Computed values

Compound & Symmetry & Theory & Result \\
\hline
Ni2GaAl & Fm-3m & r²SCAN & average Ni Bader charge -1.03 e; average Ga Bader charge 0.19 e; average Al Bader charge 1.88 e \\
FeRhPt3 & Cmcm & r²SCAN & average Fe Bader charge 0.97 e; average Rh Bader charge 0.03 e; average Pt Bader charge -0.33 e \\
C16H4N2S2F6 & P-1 & r2SCAN+rVV10 & average C Bader charge 0.34 e; average H Bader charge 0.14 e; average N Bader charge -1.25 e; average S Bader charge 0.33 e; average F Bader charge -0.68 e \\
CuCoBrCl3 & P1 & r2SCAN+U+rVV10 & average Cu Bader charge 0.94 e; average Co Bader charge 1.21 e; average Br Bader charge -0.46 e; average Cl Bader charge -0.57 e \\
InZn2Ba3 & P4/mmm & r²SCAN & average Ba Bader charge 1.06 e; average Zn Bader charge -1.03 e; average In Bader charge -1.14 e \\
TaSrO3 & Imma & r²SCAN & average Sr Bader charge 1.62 e; average Ta Bader charge 2.59 e; average O Bader charge -1.40 e \\
Sn2In2Te5 & C2/m & r2SCAN+rVV10 & average In Bader charge 0.81 e; average Sn Bader charge 0.72 e; average Te Bader charge -0.61 e \\
Al3CuNi4 & P4/mmm & r²SCAN & average Ni Bader charge -1.42 e; average Cu Bader charge -0.05 e; average Al Bader charge 1.91 e \\